Calculated properties

α-Al2O3 in R-3c, Ru on Al's site, charge -1 | r²SCAN + T-matrix (remark: not checked against measurements; the defect's scattering is probably a little low; a charged defect's resonance can depend on the cell's size) | lowest-lying phonon scattering resonance frequency, phase-shift derived, sharp or broad 6.1 THz
monoclinic ZrO2 (P21/c) alloyed with Sc and Mo at 12.5% and 6.25% of the metal sites, respectively, stress-free, one quasi-random Zr26Sc4Mo2O64 cell | r²SCAN+rVV10 | CN_eff(Sc) 6.5 | average bond distance of Sc to its bonded neighbors 2.149 Å | CN_eff(Zr) 6.7 | average bond distance of Zr to its bonded neighbors 2.137 Å | CN_eff(Mo) 5.9 | average bond distance of Mo to its bonded neighbors 1.952 Å
reaction chd* → cyclo[CH2CHCHCHCHCH]* + H* on Rh(111) precovered with 1.9 (EtCp) per nm², 1.57 nm² cell, chd: 1,3-cyclohexadiene | rev-vdW-DF2 | C-H separation at the saddle point for the dissociating bond 1.33 Å | magnitude of the imaginary vibrational wavenumber at the saddle point, slab kept rigid 314 cm⁻¹ | net adsorbate charge at the transition state from Bader analysis -0.20 e | zero-point energy correction to the forward activation energy -0.12 eV
a shorted capacitor of wurtzite ZnO (0001) between Ta-ended TaC(111) electrodes, 8 cation planes thick, rock-salt TaC strained to fit the film, single domain | LDA on r²SCAN+rVV10 geometries (remark: the same calculation in r2SCAN+rVV10 missed its lab check; an interface reacted; sensitive to the k-mesh; carriers spilled into the film in r2SCAN+rVV10, so barriers and fields reflect a pinned band edge, not the interface; includes any change in the interface's bonding) | n-type Schottky barrier for P away from the electrode relative to P toward it -0.74 eV
a-InGaO (In:Ga = 1:5), O atom (bonded to 3 Ga; 3.14 Å from the defect) at interstitial H (charge +1; as a hydroxyl; nearest metals Ga at 2.3 Å, Ga at 2.5 Å, Ga at 2.6 Å, Ga at 2.7 Å and Ga at 2.9 Å) | HSE06 on r²SCAN geometries (remark: such values missed their lab check; a learned potential made the glass) | ¹⁷O quadrupolar coupling constant C_Q 5.06 MHz
bare CoSi2(111), ending in a Si-Co-Si trilayer, ordered monolayer of the phosphonic acid C8H19O3P (R-PO(OH)2 → RPO3H* + ½ H2, R = octyl) | rev-vdW-DF2 (remark: this kind of calculation missed its lab check; at one density or more, a packing that reacted further is lower, so the layer may not last; at one density or more, a proton has passed between the heads, so the equation gives their average form; at one density or more, includes a rearrangement of the surface) | more stable of the coverages 3.28 and 4.1 by energy per molecule 4.10 molecules/nm²
amorphous 1:3:6 indium-gallium-zinc oxide, O atom (bonded to 1 Ga and 3 Zn; 3.58 Å from the defect) at interstitial H (charge +1; as a hydroxyl; nearest metals Zn at 2.5 Å, Ga at 2.7 Å, In at 2.8 Å, Zn at 3.0 Å and Zn at 3.1 Å) | LAK on r²SCAN geometries (remark: such values missed their lab check; a learned potential made the glass; the sign means little, as η is near 1) | ¹⁷O quadrupolar coupling constant C_Q 2.64 MHz
HfSiO4 in I41/amd, Al on Si's site next to interstitial H, charge -1, spin 1/2, about C1 symmetry, nucleus: O with 1 Si at 1.64 Å and 2 Hf at 2.10 to 2.32 Å, 1.92 Å from the atom with the most spin | DD-PBE0 on HSE06 geometries (remark: this charge is never the stable one) | isotropic ¹⁷O hyperfine constant A_iso -57.9 MHz | anisotropic part b of the ¹⁷O hyperfine interaction (A∥ = a_iso + 2b) -20.7 MHz | oxygen-17 quadrupole coupling constant (QCC) -2.76 MHz | atomic spin population (Voronoi partitioning) 0.115 electrons
gas-phase oxidative addition Rh(C2H4)(acac) + N2H4 → Rh(C2H4)(acac)(NH2)2, acac: acetylacetonate | ωB97X-D3(BJ) (remark: spin-contaminated) | S(TS) − S(separated reactants) at 298 K and 1 bar on the singlet spin surface -170.2 J/(mol K) | ΔZPE‡ (singlet, relative to separated reactants) -4.8 kJ/mol
oxidation of the Ga–P bond in the GaP cluster model Ga(OH)2(H2O)-PH2 by H2O2 in aqueous solution, no further explicit waters, etchant at 1 mol/L, multistep oxidation | LC-ωPBE-D3(BJ)/SMD//B3LYP-D4 (remark: this method missed its lab check; includes the metal's uptake of water; the metal may hold too few waters) | Gibbs free energy of the product complex relative to the separated reactants at 25 °C -358.8 kJ/mol
Zn-doped GaAlAs2 (P-4m2, 6.25% of Al sites substituted, 6.8×10²⁰ cm⁻³), ordered alloy, periodic array of neutral dopants, at the undoped r2SCAN lattice, no spin-orbit coupling | HSE06 on r²SCAN geometries (remark: not checked against measurements) | distance of the Fermi level below the top of the valence band when as many holes are added to the undoped host's rigid bands 0.188 eV | rigid-band density of states at the Fermi level of the undoped host at the same hole concentration 5.7e+21 per eV per cm³
gallium mononitride, P dopant on a N site adjacent to a B dopant on a Ga site, charge +1, spin 1/2, about Cs symmetry, nucleus: Ga with 3 N at 1.92 to 1.93 Å and 1 P at 2.26 Å, 2.26 Å from the atom with the most spin | DD-PBE0 on HSE06 geometries (remark: this charge is never the stable one; the isotropic part lacks core polarization) | isotropic hf interaction constant a of ⁶⁹Ga -39.5 MHz | anisotropic part (A∥ − a_iso)/2 of the ⁶⁹Ga hyperfine interaction 3.26 MHz
HfZrO4 in Pc, Mg on Hf's site next to Ta on Hf's site, polar orthorhombic phase, Hf and Zr in alternate (001) planes, charge -2, spin 1/2, about C1 symmetry, nucleus: O with 1 Ta at 2.01 Å and 2 Zr at 2.07 to 2.15 Å, 2.01 Å from the atom with the most spin | PBEsol on HSE06 geometries | isotropic ¹⁷O hyperfine constant A_iso 2.45 MHz | anisotropic part b of the ¹⁷O hyperfine interaction (A∥ = a_iso + 2b) -2.02 MHz | atomic spin population (Voronoi partitioning) 0.021 electrons
clean Al(111), band of the C-O stretch of CO bonded to Al (mixed with the C-O stretch of CO bonded to Ru; one mode per cell) at the reacting site after the step Ru(dmbd)(CO)3 → Ru(dmbd)(CO)2* + CO* (dmbd = 2,3-dimethylbutadiene), 1.1 nm² cell | rev-vdW-DF2 (remark: not checked against measurements; the product may have lower forms) | infrared intensity per cell for polarization perpendicular to the surface 15 km/mol
clean (100)-oriented TiN surface, Ru atom (bonded to 8 C) of intact adsorbed RuCpEt(CO)2, coverage 0.86 per nm² | PBEsol ΔSCF on r²SCAN+rVV10 geometries (remark: its lab check passed, but had no case like this; its calibration, in a metal, may not carry over; less sure for a transition metal in a compound) | Ru 3d5/2 binding energy (referenced to the Fermi level, calibrated to one measured line) 280.96 eV
an O vacancy in amorphous SnO2, Fermi level at the conduction band minimum, against ½O2 | DD-PBE0 (remark: a learned potential made the glass; not checked against measurements; some of its traps are shallow in r2SCAN, and may ionise in a larger cell; at some sites another trap is over 1 eV lower) | standard deviation of the formation energy over sites, charge state 0 0.99 eV
amorphous 1:1:2 indium-gallium-zinc oxide, In atom (with a share of the trapped electrons; neighbours O at 2.07, 2.20, 2.23, 2.35 and 2.40 Å; nearest metal Zn at 3.02 Å; 1.93 Å from the defect) at an O vacancy (charge 0; the missing O was bonded to 2 In, 1 Ga and 1 Zn; nearest metals Ga at 1.6 Å, In at 1.9 Å, Zn at 2.3 Å, In at 2.7 Å and Ga at 3.0 Å) | LAK ΔSCF on r²SCAN geometries (remark: not checked against measurements; a learned potential made the glass; includes a lasting rearrangement of the glass) | EB(In 3d) − ⟨EB(In 3d, defect-free film)⟩ -0.29 eV
H–Ge(111) (one Ge–H bond per surface Ge), band of the Ge-H stretch of GeH bonded to three Ge (5 modes per cell) at the reacting site before the step Ge-H* + Hf(NMe2)4 → Ge-Hf(NMe2)3* + HNMe2, 1.2 nm² cell | rev-vdW-DF2 (remark: not checked against measurements) | infrared intensity per cell for polarization perpendicular to the surface 120 km/mol
clean (001) face of TiSi2 in the C54 structure, surface Si atom (bonded to 2 Si and 4 Ti, and to S of the adsorbate; level with the adsorbate-free surface's top heavy atom) beside intact adsorbed SO2, coverage 0.64 per nm² | r²SCAN on r²SCAN+rVV10 geometries (remark: the thin slab distorts; the surface is metastable, as it has a lower form; at best metastable, as a reacted form is lower) | net Bader charge of the silicon atom in the ground state -0.14 e | final-state Bader charge of Si, including the core-hole charge -0.83 e
amorphous 1:4:1 indium-gallium-zinc oxide, O atom (neighbours Ga at 1.93 Å (which has 4 O), Ga at 1.94 Å (4 O), In at 2.33 Å (5 O), In at 2.41 Å (5 O); 2.8 Å from the defect) at an O vacancy (charge +2; the missing O was bonded to 3 Ga; nearest metals Ga at 1.7 Å, Ga at 2.3 Å, Ga at 2.3 Å, Ga at 3.4 Å and Ga at 3.6 Å), 1 eV broadening, energy scale calibrated to ZnO's measured peak | r²SCAN with half a core hole (remark: not checked against measurements; a learned potential made the glass) | oxygen K-edge photoabsorption cross section at peak 1 of 3 1.27 Mb | σ_peak (O K-edge, 2nd of 3 peaks) 0.81 Mb | O K-edge XANES peak cross-section (peak 3 of 3) 0.45 Mb
low-quartz SiO2(0001), bare, siloxane-terminated, Cl atom (bonded to Si of the surface) of the adsorbed product of the step HfCl4 → HfCl3* + Cl*, coverage 0.70 per nm² | r²SCAN on r²SCAN+rVV10 geometries (remark: the product may have lower forms) | net Bader charge of the chlorine atom in the ground state -0.72 e | final-state Bader charge of Cl, including the core-hole charge 0.02 e | screening electrons gained by the adsorbate with the core hole (Bader count, which overstates charge transfer) 0.21
first transition state in the aqueous oxidation of the Si-Si bond of Si(OH)F-Si on an edge of a ten-atom cage cut from silicon and capped with H, as on a (100) face (a cluster model of silicon) by H2O2 with HCl, 3 further explicit waters, etchant at 1 mol/L, its parts already together, multistep oxidation; at this point: Si-O forms and 2 H transfers | ωB97M-V/SMD//B3LYP-D4 | Si-Si Wiberg bond order (bond to the leaving group) 0.90 | IAO atomic charge at the Si centre 1.14 e | intrinsic atomic orbital (IAO) charge of the departing silicon -0.02 e | Wiberg bond order of the Si–O bond being formed 0.40
Ru(acac)2 + O → Ru(acac) + CH3C(O)2CHC(CH3)O, all adsorbed on Ru(10-11), acac: acetylacetonate | harmonic transition-state theory on rev-vdW-DF2 (remark: this method missed its lab check on barriers; the path may rise further; a much lower path may exist; only an estimate, as no saddle converged) | common logarithm of the rate constant of the forward reaction in s⁻¹ per site, at 200 °C and unit coverages -13.1 | common logarithm of the rate constant of the forward reaction in s⁻¹ per site, at 300 °C and unit coverages -8.7 | common logarithm of the rate constant of the forward reaction in s⁻¹ per site, at 400 °C and unit coverages -5.5
elemental silicon, Ag substitutional, charge +1, spin 1, about Cs symmetry, nucleus: Si with 4 Si at 2.34 to 2.38 Å, 6.09 Å from the atom with the most spin | HSE (remark: the ground state is unsure) | atomic spin population (Voronoi partitioning) 0.016 electrons | integrated s spin density inside the atomic PAW sphere 0.001 electrons | local p-channel spin population (PAW-sphere projection) 0.007 electrons
cubic indium sesquioxide, Zn dopant on an In site adjacent to a F dopant on an O site, charge +1, spin 1/2, on the In site with 6 O at a mean 2.19 Å, about C1 symmetry, nucleus: O with 1 Zn at 2.06 Å and 3 In at 2.22 to 2.38 Å, with the most spin | PBEsol on HSE06 geometries | isotropic ¹⁷O hyperfine constant A_iso -26.9 MHz | anisotropic part b of the ¹⁷O hyperfine interaction (A∥ = a_iso + 2b) -48.6 MHz | oxygen-17 quadrupole coupling constant (QCC) -5.94 MHz | atomic spin population (Voronoi partitioning) 0.319 electrons
a-InGaO (In:Ga = 1:2), O atom (bonded to 1 In and 2 Ga; 2.67 Å from the defect) at an O vacancy (charge 0; the missing O was bonded to 3 Ga; nearest metals Ga at 1.4 Å, Ga at 1.6 Å, Ga at 2.3 Å, In at 3.2 Å and In at 3.7 Å) | r²SCAN (remark: not checked against measurements; a learned potential made the glass; includes a lasting rearrangement of the glass; with the core hole its sign may differ) | initial-state O 1s core-level binding energy shift relative to the O average in the defect-free film 0.06 eV | defect-induced initial-state shift in the O 1s binding energy of the same atom 0.03 eV
gaseous Y(NEtMe)2(OH), name: bis(ethylmethylamido)(hydroxo)yttrium | G0W0@ωB97X-D3(BJ)//ωB97X-D3(BJ) (remark: not checked against measurements) | binding energy of occupied level 13, counted from the highest, with levels of like energy grouped 15.3 eV | binding energy of occupied level 14, counted from the highest, with levels of like energy grouped 15.5 eV | binding energy of occupied level 15, counted from the highest, with levels of like energy grouped 18.8 eV | binding energy of occupied level 16, counted from the highest, with levels of like energy grouped 21.0 eV | binding energy of occupied level 17, counted from the highest, with levels of like energy grouped 23.7 eV | binding energy of occupied level 18, counted from the highest, with levels of like energy grouped 26.5 eV
dmap adsorbed on Al/Ni-terminated NiAl(110) precovered with 2.4 dmap per nm², 1.64 nm² cell, dmap: 1-dimethylamino-2-propoxide | optB88-vdW//rev-vdW-DF2 (remark: the same calculation in rev-vdW-DF2 missed its lab check on clean surfaces; the layer rearranges into a higher form than its reference, and a lower one may exist; the layer has a lower arrangement that the search missed) | ΔEf [CH4(g)/H2O(g)/NH3(g)/H2(g) reference] 3.74 eV
hexagonal lanthanum(III) oxide in P-3m1, no. 164, Ti dopant on a La site, net spin 1 μB at charge 0 and 0 μB at charge -1, in a metastable form at charge -1 | HISS (remark: a lower electronic state was found; such values missed their lab check) | lattice relaxation energy in charge state 0, starting from the relaxed structure of charge state -1 1.17 eV | Huang-Rhys parameter for charge state 0, from the relaxed geometry of charge state -1 34 | effective phonon energy at charge 0, 0/-1 configuration coordinate 30 meV | effective phonon energy at charge -1, 0/-1 configuration coordinate 28 meV
pristine monoclinic HfO2(-111), N atom (in C6H18N3Sn; bonded to 2 C and Sn, and to Hf of the surface; one of 2 alike) of the adsorbed product of the step Sn(NMe2)4 → Sn(NMe2)3* + NMe2*, coverage 0.76 per nm² | r²SCAN+rVV10 (remark: the product may have lower forms) | minimum N–C bond length 1.46 Å | largest bonded N–C distance 1.47 Å | r(N-Sn) 2.13 Å | r(N_ads–Hf_surf) 2.39 Å | height relative to the topmost heavy atom of the surface before adsorption 1.4 Å
O vacancy near the amorphous La2O3/amorphous SiO2 interface, 5.8 Å into the amorphous La2O3 from interface 2, at a site bonded to 3 La | HSE (remark: one site in one model; shallow levels aren't counted; a lower structure may be missing) | stable charge state q at EF = EV (amorphous La2O3) 2 e | stable charge state at the CBM of amorphous La2O3 0.00 e
aqueous H2O2 oxidation, with HF participating, of the Ge–Si bond in a cluster mimicking SiGe (Ge(SiH3)2(OH)-SiH3), 3 further explicit waters, etchant at 1 mol/L, its parts already together, multistep oxidation | PBE0-D3(BJ)/SMD//B3LYP-D4 (remark: this method missed its lab check) | Gibbs free energy of the product complex relative to the separated reactants at 25 °C -413.2 kJ/mol